## trigonal Ta₃CrW₂C₃ [P3m1, No. 156], lattice fixed to that of Ta₃NbW₂C₃
hybrid DFT (HSE06) results
near-Fermi-level density of states (DOS, window half-width ≈ 0.2 eV): 0.294 states/eV per atom

## Ni2GeS4 [Fd-3m], -1.5% biaxial strain in the (001) plane
r2SCAN+SOC results
near-Fermi-level density of states (DOS, window half-width ≈ 0.4 eV): 0.693 states/eV per atom
E_strain: 0.954 meV/atom
direction-averaged in-plane stress σip (positive for tension): -0.484 GPa

## rhombohedral NiCo₂HfO₆ [R3, No. 146], +0.8% biaxial strain parallel to (0001)
DFT (r2SCAN) results
magnetization M: 0.20 Bohr magnetons per atom

## tetragonal RuNiAl₂ [P4/mmm, No. 123]
r2SCAN+rVV10 results
near-Fermi-level density of states (DOS, window half-width ≈ 0.2 eV): 0.338 states/eV per atom
average Fermi velocity: 5.423 10⁵ m/s

## tetragonal Mn₇Cr [I4/mmm, No. 139]
DFT-PBEsol results
magnetization M: 0.69 Bohr magnetons per atom

## rhombohedral Sc₃YSe₃S₃ [R3, No. 146]
PBE0 results
calculated minimum direct band gap: 3.340 eV

## monoclinic Sc₆Zn₆SnGe₂ [C2/m, No. 12]
SevenNet-l3i5 (machine-learned potential) results
remark: without LO-TO splitting
highest optical phonon frequency at Γ: 238 cm^-1

## tetragonal Mn₂Fe₃Pt₂Ni₃ [P4/mmm, No. 123]
v2-sregTM results
remark: doubtful
magnetization M: 0.49 Bohr magnetons per atom